Calculated properties

Compound & System & Method & Result \\
\hline
first transition state in the aqueous cleavage of the Si-H bond of Si(SiH3)2F-H (a cluster model of silicon) by water (helped by NH3) & 3 further explicit waters, etchant at 1 mol/L, associative path; at this point: Si-O forms and H transfer & B3LYP-D4/C-PCM & interatomic distance r(Si-H) for the bond to the departing group 1.485 Å; imaginary frequency magnitude 793 cm^-1; Si···O distance for the bond being formed 2.005 Å; angle of the bond being formed to the leaving-group bond 85 deg \\
the transition state of the gas-phase oxidative addition CuCp + SiH4 → CuH(SiH3)Cp & triplet path & ωB97X-D3(BJ) & Si···H separation in the bond undergoing cleavage 1.59 Å; MBO(Si–H) for the breaking bond 0.61; incipient Cu–Si bond distance 2.42 Å; MBO of the forming Cu–Si bond 0.72; incipient Cu–H bond distance 1.90 Å; MBO of the forming Cu–H bond 0.20 \\